Simulation summary

r2SCAN + spin-orbit coupling gives electrons in the conduction band of BaCa(BO3)F (barium calcium borate fluoride) in Cm a thermoelectric power (TEP) at 900 K with doping of 1e+18 per cubic centimetre of -562 μV/K, a thermoelectric power (TEP) at 900 K with doping of 1e+19 per cubic centimetre of -365 μV/K, a thermoelectric power (TEP) at 900 K with doping of 1e+20 per cubic centimetre of -178 μV/K and a thermoelectric power (TEP) at 900 K with doping of 1e+21 per cubic centimetre of -36 μV/K.
r2SCAN + spin-orbit coupling predicts that hole-type charge carriers in Nb2Sn2O7 in C2/m has a thermoelectric power (TEP) at 900 K with doping of 1e+18 per cubic centimetre of 664 μV/K, a thermoelectric power (TEP) at 900 K with doping of 1e+19 per cubic centimetre of 466 μV/K, a thermoelectric power (TEP) at 900 K with doping of 1e+20 per cubic centimetre of 272 μV/K and a thermoelectric power (TEP) at 900 K with doping of 1e+21 per cubic centimetre of 109 μV/K.
r2SCAN + spin-orbit coupling gives holes in half-Heusler TaFeSb in F-43m (remark: The undoped crystal's own electrons and holes change the coefficient by 10 μV/K or more up to 10¹⁸ per cm³ at 900 K, and the second set's often at heavier doping and lower temperature too. Those values hang on the gap, and on giving electrons and holes the same relaxation time. HSE06 gives these bands a gap of 1.57 eV) a thermoelectric power (TEP) at 900 K with doping of 1e+18 per cubic centimetre of 461 μV/K, a thermoelectric power (TEP) at 900 K with doping of 1e+19 per cubic centimetre of 612 μV/K, a thermoelectric power (TEP) at 900 K with doping of 1e+20 per cubic centimetre of 421 μV/K and a thermoelectric power (TEP) at 900 K with doping of 1e+21 per cubic centimetre of 232 μV/K.
HSE06 + spin-orbit coupling predicts that hole-type charge carriers in AlCsSiO4 in Pna21 has a thermoelectric power (TEP) at 900 K with doping of 1e+18 per cubic centimetre of 831 μV/K, a thermoelectric power (TEP) at 900 K with doping of 1e+19 per cubic centimetre of 633 μV/K, a thermoelectric power (TEP) at 900 K with doping of 1e+20 per cubic centimetre of 434 μV/K and a thermoelectric power (TEP) at 900 K with doping of 1e+21 per cubic centimetre of 236 μV/K.
r2SCAN + spin-orbit coupling gives holes in BaLaAuSeS2 in Cmcm a thermoelectric power (TEP) at 900 K with doping of 1e+18 per cubic centimetre of 726 μV/K, a thermoelectric power (TEP) at 900 K with doping of 1e+19 per cubic centimetre of 528 μV/K, a thermoelectric power (TEP) at 900 K with doping of 1e+20 per cubic centimetre of 332 μV/K and a thermoelectric power (TEP) at 900 K with doping of 1e+21 per cubic centimetre of 154 μV/K.
r2SCAN + spin-orbit coupling gives hole-type charge carriers in Al2SrSe4 in Cccm a thermoelectric power (TEP) at 900 K with doping of 1e+18 per cubic centimetre of 742 μV/K, a thermoelectric power (TEP) at 900 K with doping of 1e+19 per cubic centimetre of 544 μV/K, a thermoelectric power (TEP) at 900 K with doping of 1e+20 per cubic centimetre of 346 μV/K and a thermoelectric power (TEP) at 900 K with doping of 1e+21 per cubic centimetre of 153 μV/K.
r2SCAN + spin-orbit coupling gives electrons in the conduction band of CdMg3S4 in P-43m a thermoelectric power (TEP) at 900 K with doping of 1e+18 per cubic centimetre of -465 μV/K, a thermoelectric power (TEP) at 900 K with doping of 1e+19 per cubic centimetre of -271 μV/K and a thermoelectric power (TEP) at 900 K with doping of 1e+20 per cubic centimetre of -107 μV/K.
HSE06 + spin-orbit coupling predicts that electrons in the conduction band of SnTiO4 in I41md has a thermoelectric power (TEP) at 900 K with doping of 1e+18 per cubic centimetre of -657 μV/K, a thermoelectric power (TEP) at 900 K with doping of 1e+19 per cubic centimetre of -459 μV/K, a thermoelectric power (TEP) at 900 K with doping of 1e+20 per cubic centimetre of -266 μV/K and a thermoelectric power (TEP) at 900 K with doping of 1e+21 per cubic centimetre of -108 μV/K.
HSE06 + spin-orbit coupling predicts that electrons in the conduction band of Sr7HfB6O18 in R-3 has a thermoelectric power (TEP) at 900 K with doping of 1e+18 per cubic centimetre of -575 μV/K, a thermoelectric power (TEP) at 900 K with doping of 1e+19 per cubic centimetre of -378 μV/K, a thermoelectric power (TEP) at 900 K with doping of 1e+20 per cubic centimetre of -190 μV/K and a thermoelectric power (TEP) at 900 K with doping of 1e+21 per cubic centimetre of -51 μV/K.
r2SCAN + spin-orbit coupling predicts that hole-type charge carriers in SrB4O6F2 in P-1 (remark: The holes are so heavy that they may hop rather than move in bands, which the calculation assumes) has a thermoelectric power (TEP) at 900 K with doping of 1e+18 per cubic centimetre of 846 μV/K, a thermoelectric power (TEP) at 900 K with doping of 1e+19 per cubic centimetre of 648 μV/K, a thermoelectric power (TEP) at 900 K with doping of 1e+20 per cubic centimetre of 449 μV/K and a thermoelectric power (TEP) at 900 K with doping of 1e+21 per cubic centimetre of 248 μV/K.
r2SCAN + spin-orbit coupling gives hole-type charge carriers in TaCuRb2S4 in Fddd a thermoelectric power (TEP) at 900 K with doping of 1e+18 per cubic centimetre of 813 μV/K, a thermoelectric power (TEP) at 900 K with doping of 1e+19 per cubic centimetre of 615 μV/K, a thermoelectric power (TEP) at 900 K with doping of 1e+20 per cubic centimetre of 416 μV/K and a thermoelectric power (TEP) at 900 K with doping of 1e+21 per cubic centimetre of 217 μV/K.
HSE06 + spin-orbit coupling gives electrons in the conduction band of Na4TeO5 in P-1 a thermoelectric power (TEP) at 900 K with doping of 1e+18 per cubic centimetre of -536 μV/K, a thermoelectric power (TEP) at 900 K with doping of 1e+19 per cubic centimetre of -339 μV/K and a thermoelectric power (TEP) at 900 K with doping of 1e+20 per cubic centimetre of -158 μV/K.